Crystal & Symmetry & System & Theory & Remark & Result \\
\hline
Si & - & defect pair of a substitutional In dopant and Cr in an interstitial position, charge 0, spin 5/2, about C3v symmetry, nucleus: In with 4 Si at 2.45 to 2.60 Å and 1 Cr at 2.64 Å, part of the defect, 2.64 Å from the atom with the most spin & r2SCAN on HSE06 geometries & - & net spin on the atom (in its Voronoi cell) 0.057 electrons \\
aqueous cleavage of the Ge-H bond of GeH3-H by F⁻ with NH4⁺ & - & microsolvated by 3 additional H2O, c(preassociated etchant) = 1 mol/L, direct path without an adduct & r2SCAN-D4/SMD//B3LYP-D4 & this method missed its lab check; ωB97M-V's barriers for Ge and SiGe are far above those from measured etch rates & Gibbs energy barrier at 25 °C (largest rise from the reactants or any minimum reached first) 134.6 kJ/mol; log10 of the Eyring rate per bond in s⁻¹ (25 °C, 1 mol/L of preassociated etchant) -10.8 \\
initially bare tetragonal SrTiO3(001), SrO-ended, after replacing 2.5 O per nm² by 2 F each & - & reaction O(surface) + F2(g) → 2 F(surface) + 1/2 O2(g), 1.21 nm² cell & HSE06//r2SCAN+rVV10 & not checked against measurements & mean reaction energy (from zero up to this coverage) -5.71 eV \\
the gas-phase dissociative electron attachment e⁻ + In(NH2)(NHtBu)2 → In(NH2)(NHtBu) + NHtBu⁻ & - & - & r2SCAN-D4//ωB97X-D3(BJ) & not checked against measurements & thermochemical threshold energy at 0 K 1.86 eV \\
amorphous ZrO$_2$/amorphous SiO$_2$ heterostructure & - & O atom (bonded to 2 Si at 1.70 to 1.73 Å and 1 Zr at 2.31 Å; 3.8 Å from the defect's centre; 0.2 Å into the amorphous ZrO2 from the interface) at an O vacancy (charge +2; 3.1 Å into the amorphous SiO2 from the interface) in a stack & r2SCAN ΔSCF on HSE06 geometries & atoms' shifts narrowly missed their lab check; one small model of the interface & core-level O 1s binding-energy shift (relative to the mean line inside the amorphous ZrO2 without the defect) 2.67 eV \\
NbSi$_2$ & P6$_2$22 & migration of the P interstitial, via kick-out of Si by P, along the slowest diffusion direction, in the (001) plane & RPBE + harmonic transition-state theory on rescaled r2SCAN geometries and vibrations & not checked against measurements; one saddle of the network is mostly a move of host atoms, with an assumed prefactor; most of the impurity would be trapped at vacancies, so a measured diffusivity would be lower & log10 of the diffusivity in m²/s (100 °C) -16.3; log10 of the diffusivity in m²/s (400 °C) -11.8; log10 of the diffusivity in m²/s (800 °C) -9.8; activation energy of diffusion (Arrhenius slope at 400 °C) 0.74 eV; log10 of the diffusion prefactor D0 in m²/s (400 °C) -6.3 \\
3C-SiC & - & Si-site Co, neutral charge state, 1 unpaired electron, defect concentration 1 × 10²⁰ cm⁻³, T = 300 K, RTA & r2SCAN + T-matrix and Boltzmann transport & this method missed its lab check; leaves out scattering by the defect's spin or reorientation; rough, as its spin state depends on the k-points; rough, as a distortion around the defect is nearly unstable & phonon frequency (below which 50% of the heat is carried) 9.3 THz; phonon mean free path (below which 50% of the heat is carried) 37 nm \\
hydroxylated wurtzite ZnO(0001) surface with 5.6 OH per nm² in bridge sites & - & F atom (bonded to Mo, and to Zn of the surface) of intact adsorbed MoF6, adsorbed at an areal density of 0.92/nm² & HSE06 ΔSCF on r2SCAN+rVV10 geometries & its lab check passed, but had no case like this; the slab has an unscreened polarization field; partly dissociated, with a bond stretched by over 18%; the slab's own field lowers the top's lines by roughly 0.2 eV against the substrate's; a bond of the surface opens & core-level F 1s binding energy (from the vacuum level of the adsorbate-free surface, calibrated to one measured line) 687.12 eV \\
gas-phase ligand-exchange reaction B(CH$_2$CH$_3$)(CH$_3$)$_2$ + Zn(C$_2$H$_5$)$_2$ → B(CH$_2$CH$_3$)$_2$(CH$_3$) + Zn(C$_2$H$_5$)(CH$_3$) & - & - & ωB97M-V//ωB97X-D3(BJ) & - & Eckart tunneling factor at the highest transition state (100 °C) 1; Eckart tunneling factor at the highest transition state (200 °C) 1; Eckart tunneling factor at the highest transition state (300 °C) 1; Eckart tunneling factor at the highest transition state (400 °C) 1 \\
alpha-cristobalite SiO$_2$ (101) surface carrying 4.9 × 10¹⁴ single silanols/cm² & - & band of the wag of CH2 bonded to C and N (mixed with the umbrella of CH3 bonded to C; the lower in wavenumber of 2 such; one mode per cell) at the reacting site after the step O-H* + SiMe3(NEt2) → O-SiMe2(NEt2)* + CH4, A$_{cell}$ = 1.6 nm² & DFT (PBEsol) & such values missed their lab check in r2SCAN+rVV10; the product may have lower forms & harmonic wavenumber 1313 cm-1 \\
Ru(0001) with 1 ML of H in fcc sites & - & C atom (in C16H41HfN4, which has no bond to the surface; bonded to 3 H and C; one of 8 alike) of reacted Hf(NEt2)4 (turned into C16H41HfN4 (with H from the slab, with no bond to the surface)), adsorbed at an areal density of 0.63/nm² & RPBE ΔSCF on r2SCAN+rVV10 geometries & its lab check passed, but had no case like this; other products may be lower; the hole is probably overscreened in this small cell & core-level C 1s binding energy (from the Fermi level, calibrated to one measured line) 285.31 eV \\
a 5-atom Nb cluster on bare Ge(100), with buckled dimers (p(2×2)) & - & unreacted with the surface & rev-vdW-DF2 & the same calculation in r2SCAN+rVV10 missed its lab check; may include a change of the surface itself; an atom lies within the surface; rests on an intact structure that is metastable against reacting with the surface; the flat form isn't level & energy of the heaped or upright form less the flat-lying form -1.60 eV \\
RuO$_2$ & P4$_2$/mnm & F in an interstitial position, a further low-energy position, F adjacent to 1 Ru and 6 O, 1.47 Å off the closest undisplaced O site & DFT (r2SCAN) & run without spin, though r2SCAN would give the crystal moments; rough, from a coarse k-mesh & relaxation volume 2.0 Å³ \\
loss of one H atom from adsorbed HCOOH to the Mo(110) surface, leaving COOH* and H*, at a CO precoverage of 10.7 per nm² & - & lateral cell area: 1.12 nm² & harmonic transition-state theory on RPBE//rev-vdW-DF2 & the barrier may be too high, as the path starts above the reactants' lowest state; the reactant is unbound in this method, so this means little & log10 of the forward rate constant in s⁻¹ (200 °C) 2.4; log10 of the forward rate constant in s⁻¹ (300 °C) 4.3; log10 of the forward rate constant in s⁻¹ (400 °C) 5.6 \\
amorphous InGaZnO$_4$ surface with 6.9 OH groups per nm² & - & band of the Si-H stretch of SiH2 bonded to N and O (the higher in wavenumber of 2 such; one mode per cell) at the reacting site before the step O-H* + O-SiH2(NEt2)* → (O)2SiH2* + HNEt2 (earlier: SiH2(NEt2)2 binds at O-H and loses NEt2 as HNEt2), A$_{cell}$ = 1.2 nm² & DFT (PBEsol) & not checked against measurements; one small patch, and a learned potential made the glass & infrared intensity (per cell, field normal to the surface) 1.0 km/mol \\
Pb-alloyed CaTiO$_3$ perovskite with 6 Pb on the Ca sublattice per 8 formula units & - & one quasi-random cell, stress-free, space group Pmm2 & DD-PBE0 on r2SCAN+rVV10 geometries & not checked against measurements; functionals give different forms of the perovskite cell & calculated band gap 3.2 eV \\